First-principles data

Q: What does PET-OMat-S+D3(BJ) (machine-learned potential) give for Li3AgCu2P2S8 (space group C2)?
A: The volume is 18.3 A^3/atom.